formula  system  method  remark  result
bare α-quartz SiO2(0001), closed by siloxane bridges  etch step (*O)2SiF2 + HF(g) + NH3(g) → (*O)SiF3 + *OH + NH3(g) (HF breaking the Si-O back bond, with NH3 as the proton's relay; once the site has reacted with 2 HF), 1.44 nm² cell  r2SCAN+rVV10  the saddle covers only a later part of the step; charges from the smooth valence density  Bader charge of the reacting Si atom at the transition state 3.28 e; Bader charge of the reacting O atom at the transition state -1.51 e; Bader charge of the reacting F atom at the transition state -0.84 e; Bader charge of the reacting N atom at the transition state -1.24 e
clean 4H-SiC(11-20)  etch step Br2(g) → Br (on 1 C and 1 Si) + Br (on 1 Si) (Br2 breaking its Br-Br bond), 1.07 nm^2 surface supercell  r2SCAN+rVV10  -  Bader charge of the reacting Si atom at the transition state 2.77 e; Bader charge of the reacting C atom at the transition state -2.41 e
(0001)-oriented beta-Si3N4 with surface concentrations of 6.0 NH2/nm2 and 6.0 NH/nm2  reaction N-SiH2(NHtBu)* + H → N-SiH2* + tBuNH2 (ligand's removal by a hydrogen atom; following N-H* + SiH2(NHtBu)2 → N-SiH2(NHtBu)* + tBuNH2; the grafted Si is bonded to one NH of the surface), slab area 1.50 nm² per cell  r2SCAN+rVV10  the saddle covers only part of the step; charges from the smooth valence density  Bader charge of the reacting Si atom at the transition state 2.85 e; Bader charge of the reacting N atom at the transition state -1.43 e; Bader charge of the reacting H atom at the transition state -0.10 e